Sc4HfN5 (space group Immm) | DFT (r2SCAN) | formation energy -2.19 eV per atom